the (131) C54 TiGe₂ surface was studied in r2SCAN+rVV10, where its specific surface energy equals 1.57 J/m^2.
Within r2SCAN, the (001) La₄Ni₃Au surface (Pmm2) (remark: on the first side of (001), N next to La, H to La and Ni) is found to have a dissociation barrier of adsorbed NH₃ (r2SCAN) of 0.60 eV, an adsorption energy ΔE_ads of NH₃ dissociated into neighboring fragments, calculated with r2SCAN of -1.85 eV and a r2SCAN transition-state energy for NH₃ dissociation of -0.041 eV.
A lithium interstitial in Y₃Si₆N₁₁ (P4bm) was studied in r2SCAN, against HSE06's band edges, where its donor level below the CBM equals 0.51 eV and its deepest defect energy level (above the VBM or below the CBM, whichever is closer) equals 0.51 eV.
the (101̄1) HoGa₂ surface (P6/mmm) was studied in RPBE, where its adsorption energy of intact CO₂ (RPBE) equals -1.14 eV.
the (100) Sc₅HfC₄ surface (C2/m) was studied in r2SCAN+rVV10, where its work function Φ equals 3.50 eV.
ZnNiF₆ (R3̄) was studied in the study of doping limits (r2SCAN, against HSE06's band edges), where its depth of the n-type pinning level below the bottom of the conduction band equals -0.28 eV and its Fermi-level limit for hole doping, measured upward from the top of the valence band equals 0.54 eV.
Within r2SCAN, Be₈MnAl₇Si₈N₂₄ (P1) (remark: the magnetic order is undecided) is found to have a largest atom-resolved magnetic moment of 3.22 μ_B, a magnetization of 0.11 T and an energy of the lowest non-ferromagnetic order relative to the ferromagnetic state of 0.0 meV per magnetic atom.
Hg2CdZnS4 (I-42m) was studied in r2SCAN, where its ρ equals 6.11 g cm⁻³, its energy relative to competing phases equals 25 meV per atom and its energy of cohesion equals 2.44 eV atom⁻¹.
Within r2SCAN, the (0001) Ca₉Ge₅ surface (P6₃/m) is found to have an adsorption energy of the undissociated CH₄ molecule with the r²SCAN meta-GGA of -0.14 eV.
Within r2SCAN, Cd7Pb2 (R-3m) is found to have a K0 of 49 GPa.
Sc₈CN₃ (R3̄m) (compare: mixture) was studied in LDA, where its LDA equilibrium volume equals 15.43 Å³ per atom and its E_f (LDA) equals -1.297 eV atom⁻¹.
Within r2SCAN, Sr₁₁CaLu₂₄O₄₈ (Imm2) is found to have a ρ of 8.42 g cm⁻³, an energy relative to competing phases of 35 meV per atom and an energy of cohesion of 6.72 eV atom⁻¹.
the (110) Ba₃CaPb₂O₈ surface (Pm) was studied in r2SCAN, where its specific surface energy equals 0.62 J/m^2.
Within r2SCAN, Ba₂Pt₄As₂P (I4̄m2) is found to have a ρ of 10.72 g cm⁻³, an energy relative to competing phases of 67 meV per atom, an energy of cohesion of 4.90 eV atom⁻¹ and a D(EF) of 0.61 per eV per atom.
Within G₀W₀@r2SCAN (with r2SCAN's spin-orbit coupling added), Ge2Te3 (P1) is found to have a theoretical minimum direct band gap (G0W0+SOC) of 2.03 eV and a theoretical difference between the direct and fundamental band gaps (G0W0+SOC) of 0.06 eV.
Within r2SCAN, Pd₆Pt₃Cu (P2₁/m) is found to have a formation energy from the elements of -0.04 eV atom⁻¹.
Within r2SCAN+rVV10, the (110) CdBeS₂ surface (Pna2₁) is found to have a specific surface energy of 0.63 J/m^2.
Within r2SCAN, the (010) surface of BaGa2Se4 (Cccm) is found to have a specific surface energy of 0.40 J/m^2.
Within r2SCAN+rVV10, Ba₄In₂Te₂Se₅ (Pnma) is found to have a formation energy from the elements of -1.53 eV atom⁻¹.
Within G₀W₀@r2SCAN, LuInO3 (P63cm) (start: r²SCAN) is found to have a smallest direct energy gap from single-shot GW with r²SCAN orbitals and eigenvalues of 4.02 eV and a r2SCAN-based G0W0 direct–fundamental gap difference of 0.26 eV.
the (101) chalcopyrite ZnSiSb₂ surface was studied in r2SCAN, where its ionization energy equals 4.58 eV.
Li₂Cd₂O₃ (R3̄m) was studied in r2SCAN, where its formation energy from the elements equals -1.57 eV atom⁻¹.
Cu₂Ge₃O₈ (C2/m) was studied in r2SCAN, where its largest atom-resolved magnetic moment equals 0.69 μ_B, its magnetization equals 0.00 T and its energy of the lowest non-ferromagnetic order relative to the ferromagnetic state equals -5 meV per magnetic atom.
Within G₀W₀@r2SCAN, BaZnO₂ (P3₁21) (start: r²SCAN) is found to have a smallest direct energy gap from single-shot GW with r²SCAN orbitals and eigenvalues of 4.40 eV and a r2SCAN-based G0W0 direct–fundamental gap difference of 0.02 eV.